Relaxed structures from a DFT study of Co on Ge's site at the perfect screw dislocation in Ge (Fd-3m)

They can include metastable forms and reference structures, such as a clean host or a free molecule. Learned potentials proposed many of the starting structures, and made any amorphous part.

The defect in the dipole's cell (CoGe575, net moment 0.4 μB), relaxed in r2SCAN:
576
Lattice="21.2816 -19.7002 2.0054 20.7081 19.7002 -2.014 0 0 16.0607" pbc="T T T"
Ge 30.178 10.26 -1.013
Ge 27.841 9.495 -0.792
Ge 13.868 6.905 -0.656
Ge 13.869 9.365 -0.721
Ge 25.537 6.199 -0.583
Ge 16.187 10.206 -0.586
Ge 23.181 10.277 -0.577
Ge 16.181 12.669 -0.551
Ge 25.488 13.591 -0.617
Ge 18.562 6.137 -0.49
Ge 20.878 6.978 -0.482
Ge 20.861 9.44 -0.53
Ge 23.169 12.742 -0.523
Ge 18.497 13.507 -0.479
Ge 18.601 3.678 -0.337
Ge 18.469 15.967 -0.34
Ge 20.776 16.819 -0.32
Ge 20.707 19.276 -0.058
Ge 16.463 0.382 -0.019
Ge 40.794 0.4 0.001
Ge 14.202 -0.47 0.057
Ge 23.434 0.439 0.051
Ge 5.834 0.471 0.083
Ge 27.722 -0.216 0.163
Ge 30.015 0.577 0.151
Ge 21.094 -2.858 0.289
Ge 14.123 -2.934 0.381
Ge 5.712 2.921 0.375
Ge 36.061 3.626 0.389
Ge 25.755 -3.646 0.454
Ge 33.744 2.762 0.505
Ge 28.034 -2.711 0.619
Ge 8.046 3.671 0.633
Ge 11.832 -6.289 0.747
Ge 11.842 -3.87 0.67
Ge 8.045 6.15 0.739
Ge 30.452 -6.965 0.885
Ge 31.362 6.984 0.859
Ge 31.368 9.441 0.942
Ge 30.459 -9.435 0.961
Ge 10.356 9.422 1.018
Ge 9.477 -6.981 1.078
Ge 10.359 6.954 1.097
Ge 32.763 -6.153 1.234
Ge 28.972 3.895 1.233
Ge 29.013 6.301 1.179
Ge 12.692 10.199 1.239
Ge 32.746 -3.668 1.338
Ge 26.681 10.289 1.272
Ge 26.676 12.758 1.338
Ge 7.066 -2.774 1.435
Ge 26.791 2.707 1.443
Ge 12.758 2.801 1.409
Ge 15.054 6.108 1.4
Ge 24.374 6.991 1.443
Ge 17.362 9.402 1.438
Ge 24.359 9.457 1.414
Ge 15.004 13.487 1.442
Ge 22.054 6.157 1.529
Ge 17.375 6.941 1.49
Ge 19.681 10.24 1.477
Ge 19.667 12.701 1.522
Ge 21.982 13.541 1.509
Ge 4.75 -3.64 1.556
Ge 35.083 -2.93 1.586
Ge 15.078 3.645 1.554
Ge 10.761 -0.564 1.68
Ge 19.785 2.858 1.704
Ge 22.097 3.695 1.672
Ge 21.948 16.001 1.656
Ge 34.928 -0.481 1.882
Ge 17.568 -0.447 2.046
Ge 2.283 0.438 1.984
Ge 12.98 0.373 1.971
Ge 19.876 0.402 1.997
Ge 37.261 0.373 1.985
Ge 6.974 -0.339 2.113
Ge 24.841 -0.271 2.071
Co 26.992 0.534 2.17
Ge 20.032 -16.842 2.272
Ge 22.338 -15.987 2.295
Ge 22.292 -3.661 2.323
Ge 17.609 -2.906 2.29
Ge 37.239 2.823 2.349
Ge 22.317 -13.527 2.437
Ge 19.975 -6.984 2.45
Ge 15.3 -3.747 2.39
Ge 24.595 -2.755 2.39
Ge 4.54 3.739 2.388
Ge 17.654 -12.762 2.475
Ge 24.632 -12.687 2.515
Ge 17.653 -10.296 2.531
Ge 19.972 -9.45 2.491
Ge 15.309 -6.205 2.528
Ge 22.292 -6.13 2.465
Ge 15.332 -13.604 2.562
Ge 24.632 -10.226 2.554
Ge 26.95 -6.927 2.638
Ge 10.629 -2.89 2.616
Ge 32.511 3.623 2.635
Ge 12.992 -9.487 2.732
Ge 26.948 -9.384 2.698
Ge 12.996 -7.038 2.741
Ge 29.282 -3.653 2.714
Ge 29.282 -6.127 2.829
Ge 29.775 0.612 2.76
Ge 9.202 3.009 2.767
Ge 32.532 6.097 2.787
Ge 9.105 0.599 3.05
Ge 30.176 10.262 3.007
Ge 33.97 -7.045 3.236
Ge 8.301 -6.129 3.157
Ge 30.149 2.989 3.154
Ge 11.549 6.116 3.175
Ge 8.317 -3.654 3.28
Ge 11.555 3.645 3.319
Ge 27.856 7.005 3.258
Ge 13.861 9.401 3.298
Ge 27.846 9.469 3.256
Ge 31.575 -2.861 3.361
Ge 25.56 6.111 3.414
Ge 13.873 6.934 3.364
Ge 16.188 10.215 3.429
Ge 23.177 10.267 3.433
Ge 25.483 13.577 3.385
Ge 25.607 3.608 3.489
Ge 18.553 6.129 3.521
Ge 20.872 6.968 3.523
Ge 20.857 9.43 3.481
Ge 16.175 12.676 3.461
Ge 23.166 12.731 3.488
Ge 18.491 13.515 3.536
Ge 36.266 -3.753 3.585
Ge 3.543 -2.837 3.624
Ge 16.274 2.82 3.62
Ge 38.576 -2.912 3.687
Ge 23.271 2.864 3.696
Ge 18.589 3.667 3.667
Ge 18.463 15.977 3.676
Ge 20.77 16.824 3.698
Ge 38.511 -0.453 3.929
Ge 27.668 -0.636 3.958
Ge 3.376 -0.393 3.981
Ge 21.079 -0.426 4.01
Ge 16.327 0.372 3.996
Ge 23.393 0.406 3.953
Ge 33.814 0.365 3.99
Ge 40.817 0.399 3.984
Ge 20.685 19.28 3.98
Ge 14.004 -0.486 4.105
Ge 5.636 0.459 4.064
Ge 23.516 -16.808 4.276
Ge 18.848 -16.033 4.313
Ge 18.78 -3.727 4.313
Ge 21.089 -2.88 4.291
Ge 31.518 -0.507 4.254
Ge 18.797 -6.187 4.45
Ge 25.747 -3.672 4.448
Ge 14.119 -2.935 4.394
Ge 5.711 2.922 4.392
Ge 36.041 3.637 4.417
Ge 18.826 -13.57 4.462
Ge 25.805 -13.503 4.526
Ge 21.142 -12.725 4.454
Ge 21.138 -10.263 4.501
Ge 23.456 -9.425 4.547
Ge 16.482 -7.027 4.523
Ge 23.449 -6.963 4.499
Ge 14.154 -12.793 4.618
Ge 16.478 -9.49 4.555
Ge 25.767 -6.133 4.607
Ge 11.784 -3.686 4.647
Ge 33.714 2.799 4.553
Ge 28.127 -12.688 4.703
Ge 14.163 -10.334 4.689
Ge 28.127 -10.231 4.721
Ge 11.784 -6.166 4.748
Ge 28.103 -2.928 4.679
Ge 7.991 3.859 4.689
Ge 8.001 6.279 4.771
Ge 30.459 -6.984 4.907
Ge 31.35 6.941 4.867
Ge 30.456 -9.446 4.975
Ge 10.362 9.429 5.037
Ge 31.354 9.41 4.951
Ge 9.468 -6.97 5.104
Ge 10.356 6.968 5.107
Ge 32.81 -6.28 5.228
Ge 29.038 6.128 5.223
Ge 32.812 -3.855 5.29
Ge 29.036 3.642 5.313
Ge 12.691 10.215 5.282
Ge 26.663 10.307 5.282
Ge 7.074 -2.816 5.416
Ge 15.052 6.093 5.411
Ge 24.375 6.961 5.429
Ge 24.357 9.436 5.411
Ge 26.658 12.765 5.355
Ge 12.768 2.763 5.455
Ge 22.048 6.156 5.536
Ge 17.373 6.935 5.504
Ge 17.362 9.399 5.451
Ge 19.682 10.239 5.488
Ge 19.67 12.702 5.532
Ge 15.008 13.488 5.465
Ge 21.988 13.546 5.518
Ge 4.754 -3.662 5.557
Ge 35.092 -2.935 5.592
Ge 26.712 2.863 5.574
Ge 15.086 3.623 5.571
Ge 9.073 0.55 5.694
Ge 19.774 2.854 5.707
Ge 22.085 3.696 5.673
Ge 21.957 16.009 5.666
Ge 35.106 -0.469 5.886
Ge 17.57 -0.454 6
Ge 6.855 -0.388 5.979
Ge 2.279 0.435 6.05
Ge 19.868 0.397 5.961
Ge 26.805 0.419 5.987
Ge 37.384 0.373 5.982
Ge 24.483 -0.396 6.051
Ge 12.861 0.328 6.132
Ge 20.037 -16.846 6.28
Ge 22.343 -15.997 6.305
Ge 22.257 -3.693 6.339
Ge 17.599 -2.91 6.293
Ge 37.258 2.818 6.349
Ge 22.322 -13.536 6.45
Ge 15.291 -3.757 6.407
Ge 24.568 -2.845 6.4
Ge 4.537 3.738 6.401
Ge 17.647 -12.761 6.493
Ge 24.637 -12.696 6.531
Ge 17.648 -10.298 6.549
Ge 19.965 -9.457 6.509
Ge 19.961 -6.996 6.47
Ge 15.304 -6.218 6.534
Ge 22.276 -6.153 6.483
Ge 15.327 -13.6 6.59
Ge 24.63 -10.238 6.57
Ge 9.203 2.875 6.635
Ge 12.977 -9.5 6.715
Ge 26.956 -9.428 6.71
Ge 12.981 -7.037 6.704
Ge 26.948 -6.966 6.655
Ge 32.491 3.635 6.694
Ge 29.295 -3.73 6.776
Ge 10.63 -3.019 6.779
Ge 32.516 6.11 6.818
Ge 29.28 -6.182 6.87
Ge 31.661 -0.609 6.934
Ge 30.173 10.248 7.016
Ge 10.731 -0.61 7.066
Ge 8.279 -6.128 7.181
Ge 31.631 -3.022 7.236
Ge 11.529 6.111 7.185
Ge 27.837 7.019 7.228
Ge 27.838 9.472 7.241
Ge 33.968 -7.026 7.297
Ge 8.277 -3.658 7.327
Ge 11.515 3.636 7.304
Ge 13.869 9.365 7.307
Ge 30.181 2.866 7.36
Ge 25.529 6.17 7.446
Ge 13.869 6.905 7.373
Ge 16.187 10.206 7.444
Ge 23.184 10.267 7.437
Ge 25.487 13.589 7.41
Ge 18.562 6.135 7.535
Ge 20.879 6.975 7.537
Ge 20.861 9.437 7.495
Ge 16.181 12.669 7.477
Ge 23.17 12.736 7.498
Ge 18.496 13.508 7.55
Ge 36.268 -3.753 7.595
Ge 3.562 -2.84 7.629
Ge 16.291 2.827 7.644
Ge 25.547 3.707 7.578
Ge 38.572 -2.91 7.71
Ge 23.234 2.884 7.713
Ge 18.6 3.675 7.683
Ge 18.469 15.969 7.687
Ge 20.775 16.821 7.708
Ge 33.809 0.319 7.864
Ge 38.501 -0.454 7.979
Ge 3.514 -0.392 8.002
Ge 20.978 -0.423 8.032
Ge 16.466 0.379 7.997
Ge 23.271 0.429 7.998
Ge 40.79 0.402 8.017
Ge 20.702 19.278 7.963
Ge 14.204 -0.471 8.079
Ge 27.841 -0.407 8.101
Ge 5.834 0.471 8.114
Ge 23.511 -16.806 8.3
Ge 18.857 -16.027 8.321
Ge 18.763 -3.726 8.326
Ge 21.07 -2.88 8.306
Ge 30.049 0.55 8.346
Ge 14.121 -2.936 8.409
Ge 5.713 2.92 8.406
Ge 36.06 3.62 8.42
Ge 18.833 -13.567 8.473
Ge 21.147 -12.724 8.464
Ge 21.141 -10.264 8.515
Ge 16.467 -7.029 8.541
Ge 23.451 -6.964 8.515
Ge 18.782 -6.188 8.465
Ge 25.75 -3.671 8.471
Ge 33.744 2.757 8.539
Ge 25.807 -13.504 8.551
Ge 14.141 -12.779 8.638
Ge 16.471 -9.491 8.571
Ge 23.458 -9.424 8.561
Ge 25.771 -6.132 8.617
Ge 28.07 -2.834 8.643
Ge 14.144 -10.309 8.704
Ge 11.84 -3.875 8.699
Ge 8.047 3.669 8.665
Ge 28.121 -12.67 8.772
Ge 28.125 -10.217 8.771
Ge 11.828 -6.295 8.776
Ge 8.046 6.148 8.772
Ge 30.467 -6.994 8.938
Ge 31.348 6.97 8.897
Ge 30.465 -9.454 9.005
Ge 31.358 9.432 8.974
Ge 9.473 -6.989 9.107
Ge 10.361 6.95 9.135
Ge 10.359 9.418 9.063
Ge 28.995 6.277 9.227
Ge 32.778 -6.172 9.264
Ge 28.986 3.856 9.308
Ge 12.696 10.193 9.273
Ge 26.679 10.29 9.298
Ge 32.78 -3.693 9.362
Ge 12.761 2.8 9.44
Ge 15.056 6.108 9.429
Ge 24.353 9.466 9.434
Ge 26.675 12.759 9.365
Ge 7.065 -2.775 9.464
Ge 17.379 6.939 9.519
Ge 24.362 7.005 9.462
Ge 17.364 9.401 9.467
Ge 19.682 10.24 9.504
Ge 15.009 13.484 9.476
Ge 21.982 13.539 9.533
Ge 4.748 -3.641 9.585
Ge 35.107 -2.936 9.615
Ge 26.708 2.914 9.604
Ge 15.082 3.644 9.585
Ge 22.045 6.167 9.559
Ge 19.666 12.701 9.551
Ge 10.768 -0.565 9.711
Ge 19.766 2.858 9.733
Ge 22.073 3.705 9.705
Ge 21.946 16 9.684
Ge 34.975 -0.485 9.887
Ge 2.279 0.439 10.01
Ge 12.989 0.372 10.002
Ge 19.839 0.403 10.031
Ge 37.293 0.375 10.001
Ge 26.635 0.456 10.005
Ge 17.542 -0.451 10.077
Ge 24.378 -0.397 10.061
Ge 6.975 -0.341 10.143
Ge 20.032 -16.841 10.297
Ge 22.338 -15.986 10.323
Ge 17.601 -2.91 10.32
Ge 15.292 -3.752 10.42
Ge 22.241 -3.696 10.353
Ge 24.547 -2.845 10.409
Ge 37.253 2.824 10.374
Ge 4.54 3.741 10.418
Ge 22.317 -13.526 10.466
Ge 17.651 -12.767 10.505
Ge 24.632 -12.686 10.546
Ge 19.964 -9.461 10.522
Ge 19.957 -6.999 10.481
Ge 22.271 -6.156 10.496
Ge 15.33 -13.609 10.594
Ge 17.647 -10.303 10.562
Ge 24.633 -10.224 10.586
Ge 15.303 -6.211 10.559
Ge 10.631 -2.891 10.646
Ge 26.95 -9.38 10.731
Ge 26.955 -6.922 10.673
Ge 32.545 3.644 10.675
Ge 12.985 -9.496 10.763
Ge 12.99 -7.045 10.772
Ge 29.307 -3.652 10.765
Ge 9.204 3.006 10.798
Ge 32.544 6.114 10.824
Ge 29.292 -6.126 10.871
Ge 30.093 0.604 10.977
Ge 30.177 10.271 11.039
Ge 9.107 0.596 11.08
Ge 8.301 -6.129 11.186
Ge 30.196 3.017 11.235
Ge 11.553 6.112 11.209
Ge 33.977 -7.053 11.271
Ge 8.318 -3.653 11.309
Ge 27.845 7.028 11.296
Ge 13.864 9.4 11.333
Ge 27.845 9.486 11.286
Ge 31.625 -2.895 11.386
Ge 11.558 3.641 11.352
Ge 13.876 6.932 11.397
Ge 25.483 13.581 11.412
Ge 25.524 6.206 11.47
Ge 20.856 9.434 11.511
Ge 16.191 10.213 11.461
Ge 23.175 10.274 11.46
Ge 16.177 12.674 11.496
Ge 23.165 12.736 11.515
Ge 36.275 -3.757 11.621
Ge 25.543 3.751 11.596
Ge 18.553 6.13 11.554
Ge 20.87 6.972 11.559
Ge 18.493 13.514 11.569
Ge 38.582 -2.913 11.72
Ge 3.541 -2.836 11.653
Ge 16.275 2.82 11.655
Ge 23.241 2.896 11.737
Ge 18.588 3.667 11.707
Ge 18.463 15.976 11.711
Ge 20.771 16.822 11.73
Ge 38.524 -0.453 11.958
Ge 3.372 -0.392 12.009
Ge 27.978 -0.326 11.959
Ge 16.333 0.374 12.043
Ge 23.286 0.442 12.048
Ge 33.972 0.377 12.023
Ge 40.825 0.4 12.013
Ge 20.683 19.278 12.015
Ge 14.008 -0.485 12.143
Ge 21.009 -0.416 12.068
Ge 5.633 0.459 12.093
Ge 23.516 -16.807 12.305
Ge 18.857 -16.029 12.341
Ge 18.773 -3.726 12.346
Ge 21.079 -2.873 12.33
Ge 31.764 -0.57 12.308
Ge 14.122 -2.934 12.427
Ge 5.71 2.922 12.421
Ge 36.07 3.648 12.446
Ge 18.832 -13.566 12.491
Ge 21.148 -12.72 12.484
Ge 21.143 -10.256 12.532
Ge 23.457 -6.949 12.53
Ge 18.794 -6.186 12.482
Ge 25.747 -3.63 12.485
Ge 25.806 -13.501 12.557
Ge 14.164 -12.785 12.65
Ge 16.481 -9.486 12.586
Ge 23.461 -9.413 12.577
Ge 16.48 -7.025 12.554
Ge 25.776 -6.101 12.633
Ge 28.062 -2.764 12.61
Ge 33.755 2.806 12.582
Ge 28.128 -12.686 12.734
Ge 14.166 -10.328 12.721
Ge 11.786 -3.683 12.678
Ge 7.991 3.859 12.718
Ge 28.128 -10.227 12.754
Ge 11.786 -6.163 12.779
Ge 8.001 6.278 12.8
Ge 31.358 6.96 12.899
Ge 30.452 -9.435 13.015
Ge 30.455 -6.967 12.953
Ge 31.36 9.425 12.982
Ge 9.469 -6.963 13.134
Ge 10.356 6.969 13.137
Ge 10.362 9.431 13.067
Ge 32.815 -6.293 13.265
Ge 32.818 -3.874 13.342
Ge 29.04 6.165 13.252
Ge 12.69 10.216 13.317
Ge 26.66 10.324 13.313
Ge 7.075 -2.815 13.445
Ge 29.039 3.691 13.354
Ge 15.054 6.092 13.444
Ge 26.658 12.777 13.384
Ge 12.77 2.761 13.489
Ge 17.375 6.935 13.538
Ge 24.357 7.013 13.489
Ge 17.364 9.399 13.483
Ge 24.348 9.472 13.454
Ge 19.684 10.239 13.521
Ge 15.007 13.487 13.5
Ge 4.754 -3.659 13.585
Ge 35.099 -2.938 13.628
Ge 26.702 2.939 13.608
Ge 15.087 3.623 13.606
Ge 22.045 6.169 13.577
Ge 19.672 12.702 13.564
Ge 21.99 13.545 13.551
Ge 9.073 0.55 13.724
Ge 22.081 3.709 13.731
Ge 21.959 16.008 13.698
Ge 19.775 2.859 13.751
Ge 35.173 -0.474 13.947
Ge 6.854 -0.387 14.008
Ge 19.877 0.406 14.048
Ge 37.431 0.375 14.03
Ge 26.821 0.502 13.976
Ge 17.579 -0.447 14.059
Ge 24.514 -0.362 14.063
Ge 2.277 0.435 14.082
Ge 12.862 0.328 14.168
Ge 20.041 -16.844 14.311
Ge 22.347 -15.994 14.336
Ge 17.604 -2.904 14.332
Ge 15.296 -3.752 14.441
Ge 22.264 -3.675 14.374
Ge 24.573 -2.815 14.439
Ge 37.271 2.821 14.385
Ge 4.537 3.739 14.431
Ge 22.325 -13.532 14.48
Ge 17.659 -12.752 14.523
Ge 19.972 -9.448 14.54
Ge 19.969 -6.986 14.5
Ge 22.283 -6.139 14.513
Ge 15.342 -13.59 14.62
Ge 24.64 -12.688 14.561
Ge 17.655 -10.29 14.579
Ge 24.634 -10.228 14.6
Ge 15.309 -6.211 14.567
Ge 12.983 -9.489 14.747
Ge 26.959 -9.41 14.738
Ge 12.985 -7.029 14.736
Ge 26.949 -6.942 14.68
Ge 9.202 2.875 14.664
Ge 32.52 3.653 14.706
Ge 29.239 -3.603 14.768
Ge 10.631 -3.017 14.81
Ge 32.534 6.124 14.843
Ge 29.259 -6.095 14.885
Ge 31.707 -0.605 14.921
Ge 10.73 -0.608 15.098
Ge 8.28 -6.122 15.212
Ge 11.529 6.109 15.213
Ge 33.966 -7.025 15.339
Ge 31.608 -3.006 15.259
Ge 11.514 3.636 15.333
Ge 27.84 7.051 15.258
Ge 8.278 -3.653 15.357
Ge 30.215 2.92 15.371
Ge 36.263 -3.754 15.636
Ge 25.576 3.751 15.635
Ge 38.569 -2.91 15.747
Ge 3.564 -2.841 15.66
Ge 16.293 2.828 15.68
Ge 23.276 2.885 15.743
Ge 33.826 0.328 15.892
Ge 38.507 -0.456 16.036
Ge 3.514 -0.392 16.034
Ge 21.092 -0.398 16.093
Ge 23.51 -16.806 16.332
Ge 18.866 -16.022 16.354
Ge 18.783 -3.71 16.36
Ge 18.838 -13.562 16.504
Ge 21.152 -12.718 16.495
Ge 21.146 -10.257 16.545
Ge 23.459 -6.952 16.544
Ge 18.796 -6.173 16.497
Ge 25.808 -13.502 16.58
Ge 16.48 -9.48 16.601
Ge 23.462 -9.414 16.591
Ge 16.479 -7.018 16.571
Ge 25.775 -6.112 16.645
Ge 14.154 -12.764 16.666
Ge 14.154 -10.296 16.733
Ge 28.122 -12.666 16.799
Ge 28.124 -10.212 16.796
